* BaSrRhH₅ (Imm2, No. 44): DD-PBE0 calculated smallest direct gap 1.171 eV
* 1T-HfS2 (P-3m1), -2% uniaxial strain along [0001]: HSE06+D3 calculated smallest direct gap 2.839 eV, hole mass (harmonic mean over directions) 0.767 m_e, energy relative to the unstrained cell 1.039 meV/atom, uniaxial stress, positive in tension -0.568 GPa
* MgIn₂S₄ (P6₃mc, No. 186), under uniaxial strain of +1% in the [1-100] direction, other dimensions fixed: HSE06@PBE calculated smallest direct gap 1.485 eV
* SrCaSc4O8 (Amm2), on the lattice of SrCaY4O8: M06-SX calculated smallest direct gap 5.209 eV
* C₆H₉TlF₃NO (P2₁/c, No. 14): vdW-DF-C09 calculated smallest direct gap 3.212 eV
* Cd₂OSe (P4/nmm, No. 129): HSE calculated smallest direct gap 0.957 eV
* InAlPAs (Pmm2, No. 25): LDA+SOC calculated smallest direct gap 0.841 eV
* C5H5NO3S (P21/c), at 1.5 GPa: HSE03 calculated smallest direct gap 4.051 eV